wurtzite GaN [P6₃mc, hexagonal], Beᵢ–Be_Ga center, charge +1, Cs symmetry, local vibrational mode: the 3rd highest of 10 by DFT (r2SCAN) (remark: may lie within the host's longitudinal optical band) -> harmonic frequency 763 cm^-1, harmonic vibrational frequency with one ¹⁴N atom 1.59 Å from the defect's Be replaced by ¹⁵N 757 cm^-1
SiO₂(101) (α-cristobalite, 4.9 single silanols/nm²), band of the O-H stretch of OH bonded to Hf and Si (one mode per cell) at the reacting site after the step O-Hf(NEtMe)(OH)2* + H2O → O-Hf(OH)3* + HNEtMe (earlier: Hf(NEtMe)4 binds at O-H and loses NEtMe as HNEtMe, then H2O replaces the grafted group's NEtMe with OH, releasing HNEtMe (twice)), supercell cross-section 1.6 nm² by rev-vdW-DF2 (remark: such values missed their lab check in r2SCAN+rVV10; the product may have lower forms) -> harmonic vibrational frequency 3574 cm^-1
(0001)-oriented β-Si₃N₄ with 6.0 OH and 6.0 NH surface species per nm², band of the antisymmetric deformation of CH3 bonded to N (mixed with the umbrella of CH3 bonded to N; 12 modes per cell) at the reacting site after the step O-H* + Hf(NMe2)4 → O-Hf(NMe2)3* + HNMe2, supercell cross-section 1.5 nm² by r²SCAN+rVV10 (remark: such values missed their lab check in r2SCAN+rVV10; the product may have lower forms) -> intensity-weighted ⟨ν̃_harm⟩ 1478 cm^-1, harmonic wavenumber after deuteration (H → D) 1066 cm^-1
amorphous InGaZnO₄ surface carrying 6.9 × 10¹⁴ OH/cm², band of the symmetric Si-Cl stretch of Cl bonded to Si (mixed with the Si-Si stretch of Si bonded to three Cl and Si; the highest in wavenumber of 3 such; one mode per cell) at the reacting site before the step O-Si(SiCl3)Cl2* + H2O → O-Si(SiCl3)Cl(OH)* + HCl (earlier: Si2Cl6 binds at O-H and loses Cl as HCl; SiCl3 = trichlorosilyl), supercell cross-section 1.2 nm² by r²SCAN+rVV10 (remark: such values missed their lab check in r2SCAN+rVV10; one small patch, and a learned potential made the glass) -> harmonic vibrational frequency 609 cm^-1, harmonic wavenumber after deuteration (H → D) 613 cm^-1
clean Si(001)-2×1, with its top two layers of Ge, band of the scissor of AsH2 bonded to Ge (one mode per cell) at the reacting site after the step AsH3(g) → AsH2* + H* (at the two atoms of one dimer (bare Ge and bare Ge)), 2.4 nm² cell by r²SCAN+rVV10 (remark: the product may have lower forms) -> harmonic vibrational frequency 970 cm^-1, harmonic wavenumber after deuteration (H → D) 690 cm^-1
bare Ru(0001), band of the antisymmetric W-F stretch of F bonded to Ru and W (the higher in wavenumber of 2 such; one mode per cell) at the reacting site before the step WF5* → WF4* + F* (earlier: WF6 dissociates at its bond to F), 1.0 nm² cell by rev-vdW-DF2 (remark: such values missed their lab check in r2SCAN+rVV10) -> harmonic vibrational frequency 465 cm^-1
hydroxylated monoclinic HfO2(-111), with 2.3 terminal OH and 2.3 bridging OH per nm², band of the bend of OH bonded to three Hf (mixed with the antisymmetric Mo-O stretch of O bonded to Hf and Mo; motion of the slab's own bonds; the lower in wavenumber of 2 such; one mode per cell) at the reacting site after the step O-H* + O-MoO2Cl* → (O)2MoO2* + HCl (earlier: MoO2Cl2 binds at O-H and loses Cl as HCl), 1.3 nm² cell by r²SCAN+rVV10 (remark: such values missed their lab check in r2SCAN+rVV10; other bonds also changed, which the equation doesn't show; the product may have lower forms; less sure, as it couples to atoms that were held) -> harmonic vibrational frequency 648 cm^-1
Ir(111) (clean), band of the symmetric C-H stretch of CH3 bonded to C (one mode per cell) at the reacting site before the step Et* + H* → C2H6 (earlier: C2H6 dissociates at a bond to H), supercell cross-section 1.0 nm² by r²SCAN+rVV10 (remark: such values missed their lab check in r2SCAN+rVV10) -> harmonic vibrational frequency 2942 cm^-1, band position with Morse anharmonic correction 2803 cm^-1, harmonic wavenumber after deuteration (H → D) 2114 cm^-1
diamond-cubic Ge [Fd-3m], C on Ge's site next to Si on Ge's site, at the measured lattice, charge 0, C3v symmetry, local vibrational mode: the 4th highest of 4 by DFT (r2SCAN) -> harmonic frequency 324 cm^-1, harmonic frequency with ¹³C substituted for ¹²C at the defect C atom 323 cm^-1, ω_harm (defect ²⁸Si → ³⁰Si) 318 cm^-1
bare wurtzite ZnO(10-10), band of the Mo-O stretch of O bonded to Mo (one mode per cell) at the reacting site after the step MoO2Cl2 → MoO2Cl* + Cl*, 1.3 nm² cell by DFT-PBEsol (remark: such values missed their lab check in r2SCAN+rVV10; the product may have lower forms) -> harmonic vibrational frequency 1022 cm^-1
Mo(110)-(2×1)-O with O in threefold hollows at half-monolayer coverage, band of the in-plane vibration of H bonded to three Mo (the lower in wavenumber of 2 such; one mode per cell) at the reacting site after the step H2S → SH* + H* (H2S dissociates at a bond to H), supercell cross-section 1.1 nm² by DFT-PBEsol (remark: such values missed their lab check in r2SCAN+rVV10; the product may have lower forms) -> harmonic vibrational frequency 746 cm^-1
cubic Y2O3 [Ia-3], N on O's site next to N on O's site, charge +3, C1 symmetry, local vibrational mode: the only one, mainly a stretch of N-N by DFT (r2SCAN) (remark: its lab check passed, but had no case like this) -> harmonic frequency 1880 cm^-1, harmonic LVM frequency (defect nitrogen pair as ¹⁵N¹⁵N instead of ¹⁴N¹⁴N) 1817 cm^-1